Computed values

[r2SCAN+rVV10//rev-vdW-DF2] AlF adsorbed on Al/Co-terminated CoAl(110) (remark: the same calculation in rev-vdW-DF2 missed its lab check on binding energies; the slab's lower magnetic state isn't used): harmonic free energy of adsorption at 10 Pa (200 °C) = -2.21 eV, harmonic free energy of adsorption at 10 Pa (300 °C) = -1.98 eV, harmonic free energy of adsorption at 10 Pa (400 °C) = -1.75 eV
[r2SCAN with semicore states] low-density a-InGaZnO4 model with ρ = 4.75 g·cm⁻³, Zn atom (bonded to 4 O at 1.89 to 1.96 Å), defect-free, melt-quenched sample 8 (remark: such values missed their lab check; a learned potential made the glass): quadrupole coupling C_Q of ⁶⁷Zn = 14.2 MHz
[r2SCAN+rVV10//rev-vdW-DF2] the reaction N(CH3)2* → CH3NCH2* + H* on Ni-terminated δ-Ni2Si(100) (axes b < a < c) (remark: the same calculation in rev-vdW-DF2 missed its lab check): activation barrier from the adsorbed reactant = 0.86 eV
[dielectric-dependent range-separated hybrid r2SCAN] Bi_Se substitutional impurity in free-standing monolayer SnSe with a puckered honeycomb lattice: most stable charge with Fermi level in mid gap = -1 e, highest stable charge = 2 e, lowest stable charge = -1 e
[r2SCAN with HSE06 band edges + a polaron self-interaction correction] rutile tin dioxide, Sc_Sn (remark: this method missed its lab check on levels): zero phonon line (electron capture at charge 0) = 1.99 eV, relaxation energy (electron capture at charge 0) = 1.03 eV, mean phonon energy (electron capture at charge 0) = 52 meV, lower bound on the Huang Rhys factor (electron capture at charge 0) = 19.7, classical barrier to nonradiative capture (electron capture at charge 0) = 0.22 eV, emission width at 300 K (electron capture at charge 0) = 0.62 eV
[r2SCAN] SiGe (F-43m) with P on 3.12% of the Ge sites (7.3×10²⁰ cm⁻³), ordered alloy, periodic array of neutral dopants, at the undoped r2SCAN lattice, no spin-orbit coupling (remark: not checked against measurements): dopant scattering potential for electrons (rms matrix element times cell volume, between states 0.57 Å⁻¹ apart and 0.04 eV from the band edge) = 6 eV Å³
[optB86b-vdW on r2SCAN geometries] Cu (copper) [Fm-3m, cubic], Al in solid solution (remark: the same calculation in r2SCAN missed its lab check on differences between solutes): equilibrium activation energy of diffusion by vacancies, from its most stable site = 1.78 eV
[r2SCAN] bixbyite indium oxide, Cu_In, lowest-energy structure taken separately for each charge (remark: the supercell may bias an open shell's anisotropy; not checked against measurements): lowest principal value of the elastic dipole (positive if it expands the crystal) (charge -1, Fermi level at the valence band top) = -6.9 eV, middle principal value of the elastic dipole (positive if it expands the crystal) (charge -1, Fermi level at the valence band top) = -2.9 eV, highest principal value of the elastic dipole (positive if it expands the crystal) (charge -1, Fermi level at the valence band top) = -0.7 eV
[HSE06] complex of one oxygen vacancy and 2 fluorine atoms near the a-HfO2/a-InGaZn4O7 interface, 0.6 Å deep in a-InGaZn4O7, measured from interface 1 (remark: one site in one model; a nearby site is lower; a lower state of another sort isn't counted; includes a wider rearrangement of the stack; a lower structure may be missing; not checked against measurements): binding energy (positive if bound) relative to 2 separate atoms of interstitial F 6.1 Å into the amorphous InGaZn4O7 (Fermi level at the VBM of amorphous InGaZn4O7) = 2.26 eV, binding energy (positive if bound) relative to 2 separate atoms of interstitial F 6.1 Å into the amorphous InGaZn4O7 (Fermi level at mid-gap of amorphous InGaZn4O7) = 2.26 eV, binding energy (positive if bound) relative to 2 separate atoms of interstitial F 6.1 Å into the amorphous InGaZn4O7 (Fermi level at the CBM of amorphous InGaZn4O7) = 2.26 eV
[r2SCAN+rVV10] a free-standing (010) film of 6 cation layers cut from monoclinic (P21/c) HfO2, with 2 × (O replaced by 2 F) on each face per 26 Å² cell (remark: not checked against measurements): effective coordination number in cation layer 1 (counted from the surface, mean of both faces) = 6.5, effective coordination number in cation layer 2 (counted from the surface, mean of both faces) = 6.75, effective coordination number in cation layer 3 (counted from the surface, mean of both faces) = 6.8
[ωB97X-D3(BJ)] gaseous GaMePh, name: methyl(phenyl)gallium: zero-point energy = 3.442 eV
[RPBE//r2SCAN+rVV10] adsorbate-free Co(0001), reaction MoCl4* → MoCl3* + Cl* (further dissociation; following MoCl5 → MoCl4* + Cl*; the grafted Mo is bonded to seven Co of the surface), 0.84 nm² supercell (remark: not checked against measurements): activation barrier = 0.14 eV, reverse barrier = 0.04 eV, overall barrier (largest rise from any state to a later one) = 0.14 eV
[r2SCAN on PBEsol geometries] NiAl (nickel monoaluminide) [Pm-3m, cubic], C atoms randomly occupying interstitial sites, defect-to-lattice-site ratio 11.8:100, DFT site search used to set the initial position (remark: the interstitials may not be on their most stable site; many interstitials left their starting site; the lattice partly rebuilt itself on relaxing; a cell changed shape, which a film might not allow; not fully relaxed): rough share of the projected density of states at the Fermi level (on Ni) = 85 %, rough share of the projected density of states at the Fermi level (on Al) = 8 %, rough share of the projected density of states at the Fermi level (on C) = 7 %
[r2SCAN on r2SCAN+rVV10 geometries] a free-standing (101) film of 4 cation layers cut from anatase (I41/amd) TiO2, at +2% biaxial strain, bare (remark: not checked against measurements; these methods wrongly put other TiO2 phases below rutile): energy relative to the bulk rutile (P42/mnm) phase without strain = 198.8 meV per cation, energy of the equally strained crystal that it was cut from relative to the bulk rutile (P42/mnm) phase without strain = -23.5 meV per cation
[r2SCAN] amorphous In-Ga-Zn-O (In:Ga:Zn = 1:1:2), In atom (with a share of the trapped electrons; neighbours O at 2.05, 2.12, 2.22 and 2.36 Å; nearest metal In at 2.74 Å; 2.78 Å from the defect) at interstitial H (charge -1; as a hydroxyl; nearest metals Ga at 2.4 Å, In at 2.7 Å, In at 2.8 Å, Zn at 3.0 Å and In at 3.0 Å) (remark: a learned potential made the glass; it may ionize in a larger cell; metals trap two of the electrons, and in HSE06 such forms are almost never as stable as charge +1; includes a lasting rearrangement of the glass): gain of s electrons in the atom's sphere (relative to the same atom without the defect) = 0.12
[r2SCAN+rVV10] tetragonal (P42/nmc) Hf0.5Zr0.5O2 co-doped with Al on 6.25% and Y on 6.25% of the cation sites, with compensating vacancies on 3.12% of the O sites, relaxed lattice parameters and positions (zero stress), one Hf14Zr14Al2Y2O62 SQS, no configurational averaging (remark: the tetragonal cell is distorted, and is tetragonal only on average): density = 7.770 g/cm³, effective polar phonon frequency = 271 cm-1
[r2SCAN] amorphous In-Ga-Zn oxide (In:Ga:Zn = 2:3:1), O atom (bonded to 2 Ga and 1 Zn; 2.05 Å from the defect) at an O vacancy (charge +2; the missing O was bonded to 1 In, 2 Ga and 1 Zn; nearest metals Ga at 1.9 Å, Ga at 2.2 Å, Zn at 2.3 Å, In at 2.7 Å and Ga at 3.0 Å) (remark: such values missed their lab check; a learned potential made the glass; the sign means little, as η is near 1): quadrupole coupling C_Q of ¹⁷O = 4.82 MHz, field-gradient asymmetry η = 0.94
[r2SCAN ΔSCF on r2SCAN+rVV10 geometries] (0001) face of beta-Si3N4 bearing 6.0 NH2 and 6.0 NH species per square nanometre, Si atom (in C2H9N2Si; bonded to H and 2 N, and to N of the surface) of the adsorbed product of the step N-SiH(NMe2)2* + NH3 → N-SiH(NH2)(NMe2)* + HNMe2 (earlier: SiH(NMe2)3 binds at N-H and loses NMe2 as HNMe2), surface coverage 0.67 nm⁻² (remark: not checked against measurements; the product may have lower forms): core-level Si 2p3/2 binding-energy shift (relative to Si bonded to H and 3 N in gaseous SiH(NMe2)3) = -1.06 eV, initial-state part of the Si 2p3/2 shift (relative to Si bonded to H and 3 N in gaseous SiH(NMe2)3) = -0.27 eV, final-state (screening) part of the Si 2p3/2 shift (relative to Si bonded to H and 3 N in gaseous SiH(NMe2)3) = -0.79 eV
[optB88-vdW on rev-vdW-DF2 geometries] H-passivated Si(111) surface with one H per top-layer Si, ordered monolayer of the alkene C14H28 (Si-H* + R-CH=CH2 → Si-CH2CH2R*, R = dodecyl), packing density 5.21 molecules/nm², 2 per supercell (remark: this kind of calculation missed its lab check; such changes were mostly too negative): change in work function on coating (the step in the vacuum level, with no band bending) = -0.91 eV
[ωB97M-V//r2SCAN+rVV10] amorphous Al2O3 with 7.2 OH per nm², reaction O-H* + Si(nBu)(OH)3 → O-Si(nBu)(OH)2* + H2O (Si(nBu)(OH)3 = butyltrihydroxysilane), 1.11 nm² cell (remark: r2SCAN+rVV10 missed its lab check on barriers; a lower path may exist; one patch of a glass that a learned potential made; the saddle covers only part of the step; the slab has a lower form): activation barrier (from the adsorbed state) = 1.27 eV, transition-state energy (relative to the separated reactants) = -0.75 eV
[PBEsol] F segregant at the coincidence interface between Cu(111) and β-Si3N4(0001), one solute per 0.50 nm² of interface, lattice-matched at 9:1 surface cells with a 0° twist, mismatch strain of -0.3% and -0.3% taken up by Si3N4 (remark: not checked against measurements; an idealized interface, with no sites tried inside the Si3N4): segregation energy from a substitutional site in bulk Cu (negative if bound) (most stable site) = -2.41 eV
[scalar-relativistic PBE0] an isolated pair of neutral Ge and Rb atoms, lowest electronic state found, relative to the separate atoms (remark: not checked against measurements): interaction energy (0.3 Å apart) = 7674.9 eV, interaction energy (0.35 Å apart) = 5148.6 eV, interaction energy (0.4 Å apart) = 3600.8 eV, interaction energy (0.45 Å apart) = 2565.9 eV, interaction energy (0.5 Å apart) = 1881.1 eV, interaction energy (0.6 Å apart) = 1070.1 eV
[r2SCAN-D4/SMD//B3LYP-D4] aqueous cleavage of the Ge-H bond of GeH(GeH3)2-H (a cluster model of germanium) by F⁻ with NH4⁺, 3 additional explicit water molecules, 1 M preassociated etchant, direct pathway without adduct formation (remark: this method missed its lab check): Gibbs energy of the reactant complex relative to the separated reactants (25 °C) = 27.1 kJ/mol, Gibbs energy of the transition state relative to the separated reactants (Ge-F forms, Ge-H breaks and H transfer, 25 °C) = 135.8 kJ/mol, Gibbs energy of the product complex relative to the separated reactants (25 °C) = 43.9 kJ/mol
[HSE06 (relaxed in HSE06)] an interstitial O2 molecule in amorphous In-Ga oxide (In:Ga = 3:1), at a site beside a void where it rests at charge 0 as a triplet O2 molecule, with O bonded to no metal, and O bonded to In at 2.49 Å, Fermi level at the conduction band minimum, against O2 gas (remark: a learned potential made the glass; not checked against measurements, and a related check on crystals missed; without dispersion; one site in one model): formation energy (charge 0) = 1.18 eV, formation energy (charge -1) = 0.88 eV, formation energy (charge -2) = 0.92 eV
[HSE06 on r2SCAN geometries] amorphous In-Ga-Zn-O (In:Ga:Zn = 2:1:1), O atom (bonded to 3 In and 1 Ga; 3.55 Å from the defect) at interstitial H (charge -1; as H on metal; nearest metals In at 1.8 Å, In at 2.3 Å, Zn at 2.4 Å, Zn at 3.0 Å and Zn at 3.1 Å) (remark: such values missed their lab check; a learned potential made the glass; usually not the lowest form at this charge): quadrupole coupling C_Q of ¹⁷O = 3.17 MHz
[PBE0-D3(BJ)//ωB97X-D3(BJ)] electron-induced dipolar dissociation of gaseous TaFCl3 into F⁻ and TaCl3⁺ (remark: not checked against measurements): thermochemical threshold energy at 0 K = 10.12 eV
[transition-state theory on ωB97M-V//r2SCAN+rVV10] amorphous MoO3 with 4.1 OH/nm² (model of the native oxide on Mo), reaction H2 → H* + H*, in-plane cell area 1.46 nm², pressure of the gas 10 Pa (remark: r2SCAN+rVV10 missed its lab check on barriers; one patch of a glass that a learned potential made; with estimated vibrations): log10 of the rate constant of the reaction from the adsorbed state in s⁻¹ (250 °C) = -5.6
[r2SCAN+rVV10] H/Ru(0001) (1 ML, fcc hollow), surface Ru atom (bonded to 2 H and 9 Ru, and to Al of the adsorbate; level with the adsorbate-free surface's top heavy atom; one of 2 alike) beside reacted AlMe2(OiPr) (split into C4H10AlO (on Ru) and CH4 (with H from the slab, with no bond to the surface)), surface coverage 0.99 nm⁻² (remark: other products may be lower): bond length Ru-H = 1.81 Å, shortest bond length Ru-Ru = 2.61 Å, longest bond length Ru-Ru = 2.71 Å, bond length Ru-Al (to the adsorbate) = 2.58 Å
[rev-vdW-DF2] SiH3Cl adsorbate on a distorted, bare cubic TaN(100) slab, coverage 0.65 per nm², reacted: split into SiH2 (on N and Ta), H (on Ta) and Cl (on Ta), 1 Si-H and 1 Si-Cl bonds opened (remark: the same calculation in r2SCAN+rVV10 missed its lab check; the thin slab distorts; the surface is metastable, as it has a lower form; other products may be lower): reactive adsorption energy from the gas (negative if exothermic) = -2.26 eV
[HSE06 on r2SCAN+rVV10 geometries] free-standing (001) slab of monoclinic (P21/c) Hf0.5Zr0.5O2 with 8 cation layers, Hf/Zr alternating plane by plane, after adsorption of 2 H2O per side per 27 Å² cell (remark: the same calculation in r2SCAN+rVV10 missed its lab check): surface energy (mean of both faces, relative to the crystal and free H2O at 0 K) = 0.02 J/m2, energy change from the bare film (per H2O taken up, negative if favorable) = -1.262 eV
[B2GP-PLYP-D3(BJ)//ωB97X-D3(BJ)] gas-phase dissociative ionization e⁻ + PHMe2 → PHMe⁺ + CH3 + 2 e⁻ (remark: not checked against measurements): thermochemical threshold energy at 0 K = 11.67 eV
[r2SCAN] tungstenite (tungsten disulfide) [P63/mmc, hexagonal], C_S-H_i, 2H phase, at the experimental lattice parameters, q = -1: Bader charge of W (mean over 3 atoms 2.5 Å from the defect's centre) = 1.43 e, Bader charge of S (mean over 6 atoms 3.1 Å from the defect's centre) = -0.71 e, Bader charge of S (one atom 3.3 Å from the defect's centre) = -0.69 e, Bader charge of S (one atom 3.4 Å from the defect's centre) = -0.69 e, Bader charge of S (mean over 2 atoms 3.5 Å from the defect's centre) = -0.69 e, Bader charge of W (one atom 4.0 Å from the defect's centre) = 1.37 e